DFT results

Formula & Space group & System & Theory & Remark & Isotropic ⁵⁹Co hyperfine coupling a [MHz] & Axial ⁵⁹Co hyperfine coupling b (A∥ = a + 2b) [MHz] \\
\hline
monoclinic HfO2 & P21/c & Co on Hf's site, charge +1, spin 1, about C1 symmetry, nucleus: Co with 6 O at 1.83 to 2.06 Å, part of the defect and with the most spin & r2SCAN on HSE06 geometries & transition-metal guests' couplings missed their lab check; a lower, rearranged state exists; the ground state is unsure; the orbital term is left out, and may be large; in a test radical the isotropic part was over 25% off the all-electron value & -67.9 & 41.0 \\